DFT results

Compound  Space group  System  Functional  Remark  Result
β-Si₃N₄ (0001) slab with 6.0 surface NH₂ and 6.0 surface NH per square nanometer  -  etch step (*N)SiF3 + PF5(g) → *N(PF4) + SiF4(g) (PF5 breaking the last Si-N back bond; once the site has reacted with 2 HF; the site also has a dative bond), A = 1.50 nm² per surface cell  RPBE//r²SCAN+rVV10  r2SCAN+rVV10 missed its lab check on barriers; a higher saddle may lie on the way; other bonds change too; the reference surface relaxed to a lower form  forward activation barrier starting from the adsorbed reactant 2.41 eV; transition state energy with respect to the separated reactants 2.66 eV; largest cumulative energy rise from any state to a later one on the reaction and desorption pathway 2.66 eV
the transition state of the gas-phase reaction WF6 + B(OH)(OSiH3)2 → W(OB(OSiH3)2)F5 + HF  -  singlet path; second reactant: a molecular model of boron's hydroxyl; surface modeled: silica  ωB97X-D3(BJ)  -  r(H–F) for the bond being formed 1.07 Å; Mayer's bond order for the nascent hydrogen-fluorine bond 0.62
pseudomorphic Pd on Zr(0001)  -  -  PBEsol  the same calculation in r2SCAN+rVV10 missed its lab check on wetting  film growth energy per atom for ML 1 with unstrained bulk metal as the reference (negative sign = wetting) -0.97 eV; ΔE per atom for adding monolayer 2 from unstrained bulk metal 0.73 eV; ΔE per atom for adding monolayer 3 from unstrained bulk metal 0.39 eV; γ(1 ML/substrate) − γ(bare substrate), with μ_metal = E_bulk -1.76 J/m^2; first-layer binding energy per atom with respect to isolated gas-phase atoms (positive if bound) 5.41 eV; subsurface burial energy of the first monolayer, per atom (negative if burial is favored) 0.36 eV
amorphous mixed oxide of indium, gallium and zinc in the atomic proportions 3:2:1  -  O atom (bonded to 1 In, 1 Ga and 1 Zn; 1.93 Å from the defect) at interstitial H (charge -1; as a hydroxyl; nearest metals Zn at 2.3 Å, In at 2.5 Å, Ga at 2.6 Å, In at 2.8 Å and In at 3.4 Å)  r2SCAN  such values missed their lab check; a learned potential made the glass; it may ionize in a larger cell; metals trap two of the electrons, and in HSE06 such forms are almost never as stable as charge +1  C_Q (e²qQ/h) of ¹⁷O 4.60 MHz; ηQ 0.26
reaction Al(N(CH3)2)* + H* → Al* + HN(CH3)2* on Al-terminated RuAl(100)  -  -  harmonic transition-state theory on r²SCAN+rVV10//rev-vdW-DF2  the same calculation in rev-vdW-DF2 missed its lab check on barriers  log10 of the site-normalized forward rate constant in s⁻¹ at unit coverages, 200 °C -3.7; log10 of the site-normalized forward rate constant in s⁻¹ at unit coverages, 300 °C -0.6; log10 of the site-normalized forward rate constant in s⁻¹ at unit coverages, 400 °C 1.6; log10 of the reverse rate constant in s⁻¹ at 300 °C, per site at unit coverages 4.2
Mo(CH₃)Cl₃* + H* -> MoCl₃* + CH₄* on Mo (110)  -  -  rev-vdW-DF2  this method puts whole depositions too far uphill; a bond is so stretched that an adsorbate may be little more than its pieces  energy change of the surface reaction, each species adsorbed on its own 1.02 eV
the gas-phase ion-pair formation e⁻ + AuMe(PF3) → AuMe⁺ + PF3⁻ + e⁻  -  -  r²SCAN-D4//ωB97X-D3(BJ)  not checked against measurements  thermochemical reaction threshold ΔE(0 K) 11.24 eV
TiAl  P4/mmm  randomly placed Al atoms on Ti sites, 2.9 per 100 lattice sites, or 6% of the Ti sites  r²SCAN on PBEsol geometries  -  rough proportion of the projected density of states (PDOS) at the Fermi energy due to titanium 98 %; rough proportion of the projected density of states (PDOS) at the Fermi energy due to aluminum 2 %